DFT results

- Cu₂GeSeTe₂(100) surface (Imm2), film 6.4 angstroms in thickness: HSE06 (remark: doubtful) EA 4.92 eV
- TaIrNiZn (I-4m2): LDA density of electronic states g(E) within roughly 0.2 eV on either side of the Fermi level 0.459 states/eV per atom, average Fermi velocity 2.063 10⁵ m/s
- In5GaAl2As8 (Pm), neutral In vacancy (site 1 of 5), 32-atom cell: r2SCAN calculated largest E_g near the Fermi energy 0.504 eV, calculated energy of the lowest unoccupied state relative to the highest occupied state 0.000 eV
- TiPt₁₂Sn₃ (P4/mmm), In replacing Sn (In_Sn) (site 1 of 2), substitution level 1/6: PBEsol substitution energy E_sub -0.18 eV
- Cd₃Zn₃S₄Te₂ (P3m1), neutral Te vacancy defect (Vac_Te) (site 2 of 2), 36-atom host supercell, chemical potentials taken from the elemental phases: HSE06 E_form 3.34 eV
- CoNi2Cu (I4/mmm), (100) surface, 3.5 Å film: LDA density of electronic states g(E) within roughly 0.2 eV on either side of the Fermi level 1.121 states/eV per atom, spin polarization P close to the Fermi level -63.96 %, maximum site-projected spin moment 1.596 Bohr magnetons
- CdSe(110) surface (P4₂/mnm), film 7.9 angstroms in thickness: HISS EA 4.14 eV [experiment: CdSe (hexagonal, P63mc): electron affinity = 4.95 eV]
- LaYO₂Te (I4mm), As replacing Te (As_Te), substitution level 1/5: LDA (remark: doubtful: differences from other cells or methods may come from unequal k-meshes, smearings or other settings) maximum site-projected spin moment 0.056 Bohr magnetons